First-principles data

compound & space group & theory & formation energy [eV per atom] \\
\hline
cubic CoHfIrSc & F-43m & LDA & -0.72 \\